Within BLYP, neutral V(Pt) (site 1 of 3) in monoclinic Pt3In in C2/m (32 atoms/cell) is found to have a density of states within about 0.4 eV of the Fermi energy of 0.545 states/eV per atom.
Neutral V(Y) in trigonal Mg3Y3PdAuCu in P3 (27 atoms/cell) was studied in SCAN+rVV10 (remark: doubtful: the average over energy may be far from the value at the Fermi level itself, and can even change the other way), where its density of states within about 0.4 eV of the Fermi energy equals 0.714 states/eV per atom.
triclinic Au6Ag15Zn10Ni2 in P1 (widely separated impurity pair) was studied in hybrid DFT (HSE06), where its density of states within about 0.4 eV of the Fermi energy equals 0.261 states/eV per atom.
Cd(Ag) in rhombohedral SrMg4AgZn2 in R-3m (x_Cd = 25%) was studied in r²SCAN-L, where its density of states within about 0.4 eV of the Fermi energy equals 0.423 states/eV per atom.
Within DFT-PBEsol, neutral V(Co) (next to 5 Co, 2 Ni and 6 Ti) in monoclinic Ti5Co6Ni in C2/m (24 atoms/cell) is found to have a density of states within about 0.4 eV of the Fermi energy of 0.811 states/eV per atom.
Na substituting for As in Ag3AsO4 in P-43n (1 in 4) was studied in DFT-PBEsol, where its density of states within about 0.4 eV of the Fermi energy equals 0.439 states/eV per atom.
Within DFT-PBEsol, orthorhombic AgCu2Al2In2 in Amm2 is found to have a density of states within about 0.4 eV of the Fermi energy of 0.364 states/eV per atom.
Neutral V(Mo) (site 3 of 4) in monoclinic W5Mo7 in P2/m (24 atoms/cell) was studied in r²SCAN+SOC, where its density of states within about 0.4 eV of the Fermi energy equals 0.523 states/eV per atom.
Neutral V(Ba) (13-fold site) in orthorhombic Ba4Ni in Fdd2 (30 atoms/cell) was studied in hybrid DFT (HSE06), where its density of states within about 0.4 eV of the Fermi energy equals 0.803 states/eV per atom.
Within mTASK, a neutral Pt-on-Zr antisite in Zr3Ti2Pt3 in P63/mcm (32-atom cell) is found to have a density of states within about 0.4 eV of the Fermi energy of 0.777 states/eV per atom.
tetragonal MgPd7As2Te2 in I4/mmm was studied in AM05, where its density of states within about 0.4 eV of the Fermi energy equals 0.415 states/eV per atom.
tetragonal Ca2Au4AgGa3 in P-4m2 was studied in DFT-PBEsol, where its density of states within about 0.4 eV of the Fermi energy equals 0.409 states/eV per atom.
Neutral V(Ca) in orthorhombic CaFe2Al3 in Cmcm (24 atoms/cell) was studied in DFT (r2SCAN), where its density of states within about 0.4 eV of the Fermi energy equals 0.540 states/eV per atom, its spin polarization near the Fermi level equals -19.48 %, its M_tot per cell equals 11.46 Bohr magnetons and its largest local magnetic moment (spin contribution) equals 1.769 Bohr magnetons.
Within DFT (LDA), Fe(Al) in gamma-TiAl in P4/mmm (substituted fraction x = 1/16) is found to have a density of states within about 0.4 eV of the Fermi energy of 0.902 states/eV per atom.
monoclinic Y6Ta12ON23 in Cm was studied in hybrid DFT (HSE06), where its density of states within about 0.4 eV of the Fermi energy equals 0.137 states/eV per atom.
Ga substituting for Zn in Ti3Zn2O in P4132 (1 in 8) was studied in vdW-DF2, where its density of states within about 0.4 eV of the Fermi energy equals 0.841 states/eV per atom.
Within DFT-PBEsol, tetragonal MgCr5S8 in I-4m2 is found to have a density of states within about 0.4 eV of the Fermi energy of 0.330 states/eV per atom, a spin polarization near the Fermi level of 90.19 % and a largest local magnetic moment (spin contribution) of 3.251 Bohr magnetons.
Within WC, Bi(Nb) (4-fold site) in orthorhombic Nb5Si3 in Fmmm (substituted fraction x = 1/20) is found to have a density of states within about 0.4 eV of the Fermi energy of 0.509 states/eV per atom.
Within HISS, neutral V(Li) in cubic Li3SrNb4O12 in Im-3 (40 atoms/cell) is found to have a density of states within about 0.4 eV of the Fermi energy of 0.104 states/eV per atom.
Within hybrid DFT (HSE06), orthorhombic HfZr2Ni4Ge2Si2 in Immm is found to have a density of states within about 0.4 eV of the Fermi energy of 0.276 states/eV per atom and a mixing energy relative to Zr3Ni4Ge2Si2 and Hf3Ni4Ge2Si2 in the Immm structure of 13.19 meV per atom.
monoclinic SnHfNb2S8 in P2/m was studied in HSE03, where its density of states within about 0.4 eV of the Fermi energy equals 0.361 states/eV per atom.
Within DFT-PBEsol, Co(Zn) in orthorhombic MgZnSn in Cmc21 (substituted fraction x = 1/8) (remark: doubtful: it relaxed to a cell whose proportions differ from the given one's by over 8%) is found to have a density of states within about 0.4 eV of the Fermi energy of 0.323 states/eV per atom.
VCo3 in Pm-3m was studied in hybrid DFT (HSE06), where its density of states within about 0.4 eV of the Fermi energy equals 0.359 states/eV per atom.
Within hybrid DFT (HSE06), neutral V(Sr) in orthorhombic Sr2Au in Pnnm (24 atoms/cell) is found to have a density of states within about 0.4 eV of the Fermi energy of 0.502 states/eV per atom.